Q: What does SCAN+rVV10 give for CsLiOsO4 (space group I-4, #82) (remark: doubtful)?
A: The m_h* (harmonic average over directions) is 8.063 m_0.

Q: What does r²SCAN give for Rb5H4Cl (space group Immm, #71) (remark: doubtful)?
A: The m_h* (harmonic average over directions) is 1.721 m_0.

Task: estimate the GGA-PBEsol result for MgCd2Zn2O5 (space group Imm2, #44).
Answer: m_h* (harmonic average over directions) 0.329 m_0, isotropic shear modulus μ (Hill approximation) 28.24 GPa, aggregate Young's modulus Y (VRH) 78.67 GPa, polycrystalline Poisson's ratio ν (Hill average) 0.393 and speed of sound (longitudinal, polycrystalline) 5.295 km s⁻¹

Q: What does LDA+U give for CuAl2AsSe2 (space group I-4m2, #119)?
A: The m_h* (harmonic average over directions) is 0.301 m_0, the isotropic shear modulus μ (Hill approximation) is 33.11 GPa, the aggregate Young's modulus Y (VRH) is 86.68 GPa, the elastic modulus C11 is 131.5 GPa and the elastic modulus C12 is 35.63 GPa.